Simulation summary

| crystal | case | functional | remark | result |
|---|---|---|---|---|
| CH3OH coadsorbed with acac on Ir(111) (acac preadsorbed at 1.9 nm⁻²) | 1.61 nm² cell, acac: acetylacetonate | optB88-vdW//rev-vdW-DF2 | the same calculation in rev-vdW-DF2 missed its lab check on clean surfaces | adsorption energy ΔE_ads (exothermic negative) -0.85 eV |
| CH3OH adsorbed on Mo(110) precovered with 2.9 (CH3)3CN per nm² | 1.75 nm² cell | rev-vdW-DF2 | this method missed its lab check on clean surfaces | adsorption energy ΔE_ads (exothermic negative) -0.48 eV |
| HCHO adsorbed on the (0001) surface of Ru precovered with 3.1 Me-amd per nm² | 1.59 nm² cell, Me-amd: N,N'-dimethylacetamidinate | RPBE//rev-vdW-DF2 | the same calculation in rev-vdW-DF2 missed its lab check on clean surfaces | adsorption energy ΔE_ads (exothermic negative) -0.05 eV |
| SiHCl3 adsorbed on Si-terminated tetragonal MoSi2(112) precovered with 4.0 PF3 per nm² | A = 1.24 nm² | rev-vdW-DF2 | this method missed its lab check on clean surfaces; an adsorbed state may be short-lived; the layer has a lower arrangement that the search missed; the search may have missed a lower arrangement of the layer | adsorption energy ΔE_ads (exothermic negative) -0.45 eV; change in E_ads with respect to the pristine surface (positive = less strongly bound) -0.05 eV |
| Zr(NEtMe)4 adsorbed on Ge(100)-(2×1), with one OH and one H on each dimer, and every OH on the same side of the row | 0.39 intact molecules per nm² | HSE06-D3//r2SCAN+rVV10 | not checked against measurements; at best metastable, as a reacted form is lower in r2SCAN+rVV10 | adsorbate binding energy E_b (more negative = stronger binding) -1.31 eV |
| SiH2I2 adsorbed on Ru/Si-terminated CsCl-type RuSi(110) precovered with 16.5 Ru per nm² | A = 0.97 nm² | optB88-vdW//rev-vdW-DF2 | the same calculation in rev-vdW-DF2 missed its lab check on clean surfaces; the program warned about an electronic state; an adsorbed state may be short-lived; it may split as it lands | adsorption energy ΔE_ads (exothermic negative) -1.56 eV |
| Ti(N(CH3)2)2Cl2 adsorbed on Si-terminated C54-TiSi2(111) precovered with 5.1 I per nm² | A = 1.36 nm² | rev-vdW-DF2 | this method missed its lab check on clean surfaces | adsorption energy ΔE_ads (exothermic negative) -0.62 eV |
| EtSH adsorbed on GaN(0001), with three Cl for every four top Ga atoms | 0.95 intact molecules per nm² | ωB97M-V//r2SCAN+rVV10 | not checked against measurements; the slab has an unscreened polarization field | adsorbate binding energy E_b (more negative = stronger binding) -0.32 eV |
| OH/F-covered AlN(0001), 3 F per 4 top Al | 1.00 intact molecules per nm² | HSE06-D3//r2SCAN+rVV10 | not checked against measurements; the slab has an unscreened polarization field; a bond of the surface opens | adsorbate binding energy E_b (more negative = stronger binding) -2.25 eV |
| hexafluoroacetylacetone (enol) adsorbed on amorphous HfO2 with 6.7 F per nm² | 0.84 intact molecules per nm² | HSE06-D3//r2SCAN+rVV10 | not checked against measurements; one small patch, and a learned potential made the glass; the surface is metastable, as it has a lower form; a bond of the surface opens | adsorbate binding energy E_b (more negative = stronger binding) -1.38 eV |
| atomic I adsorbed on Al-terminated θ-CuAl2(001) precovered with 6.2 C2H5 per nm² | A = 1.46 nm² | optB88-vdW//rev-vdW-DF2 | the same calculation in rev-vdW-DF2 missed its lab check on clean surfaces; the surface itself rearranges; the layer has a lower arrangement that the search missed | adsorption energy ΔE_ads (exothermic negative) -2.05 eV; change in E_ads with respect to the pristine surface (positive = less strongly bound) 0.78 eV |
| Al(CH3)2Cl on the Al-terminated (100) surface of RuAl precovered with 5.6 Cl/nm² | A = 1.07 nm² | RPBE//rev-vdW-DF2 | the same calculation in rev-vdW-DF2 missed its lab check on clean surfaces; the search may have missed a lower arrangement of the layer | adsorption energy ΔE_ads (exothermic negative) -0.08 eV; change in E_ads with respect to the pristine surface (positive = less strongly bound) 0.81 eV |
| acetylacetone (enol) adsorbed on β-Si3N4(10-10) with 4.5 NH2 and 4.5 NH per nm² | coverage 0.76 per nm², intact | HSE06-D3//r2SCAN+rVV10 | not checked against measurements; at best metastable, as a reacted form is lower in r2SCAN+rVV10 | adsorbate binding energy E_b (more negative = stronger binding) -0.94 eV |
| CH3OH adsorbed on Rh(211) precovered with 1.7 acac per nm² | 1.78 nm² cell, acac: acetylacetonate | rev-vdW-DF2 | this method missed its lab check on clean surfaces | adsorption energy ΔE_ads (exothermic negative) -1.07 eV |
| EtSH adsorbed on bare rutile GeO2(110) | 0.93 intact molecules per nm² | HSE06-D3//r2SCAN+rVV10 | not checked against measurements; depends on the slab's thickness | adsorbate binding energy E_b (more negative = stronger binding) -1.63 eV |
| Al(C2H5)2(dmap) adsorbed on Al-terminated Ni2Al3(10-11) | dmap: 1-dimethylamino-2-propoxide | RPBE//rev-vdW-DF2 | the same calculation in rev-vdW-DF2 missed its lab check | adsorption energy ΔE_ads (exothermic negative) -0.29 eV; formation energy E_f with respect to solid aluminum and gaseous CH4, H2O, NH3 and H2 7.48 eV |